Simulation summary

* CuAu-I ordered InGaAs2 in P-4m2, C on As's site next to Sn on In's site, In and Ga in alternate (001) planes (the real alloy is mostly random), charge 0, Cs symmetry: PBEsol at r2SCAN's lattice mean bond length d_C–Ga from the defect C to its 2 nearest Ga atoms (64-atom host supercell, 1×1×1 k-mesh) 2.072 angstrom